Simulation summary

DFT-r2SCAN run on NH-decorated O vacancy near the interface of monoclinic HfO₂(001) on an amorphous SiO₂ layer, d = 0.2 Å from interface 1 into m-HfO₂ (remark: one site in one model; this method missed its lab check) finished: N–H bond length in charge state 0 = 1.018 Å, harmonic N-H stretch wavenumber, charge state 0 = 3470 cm-1, N-H stretch wavenumber with anharmonic correction, charge 0 = 3324 cm-1, harmonic N-D bond-stretching wavenumber, charge state q = 0 = 2536 cm-1, anharmonic N–D stretching-mode wavenumber (q = 0) = 2457 cm-1
DFT-r2SCAN run on an As dangling bond (backed by two Ga) with added NH2 near the interface of Al2O3 on As-terminated GaAs(001), 0.7 Å into the GaAs from interface 1, the upper As-terminated (001) face of GaAs against Al2O3 (remark: one site in one model; the passivant also bonds to other atoms; this method missed its lab check) finished: N–H bond length in charge state 0 = 1.017 Å, harmonic N-H stretch wavenumber, charge state 0 = 3461 cm-1, N-H stretch wavenumber with anharmonic correction, charge 0 = 3299 cm-1, harmonic N-D bond-stretching wavenumber, charge state q = 0 = 2529 cm-1, anharmonic N–D stretching-mode wavenumber (q = 0) = 2442 cm-1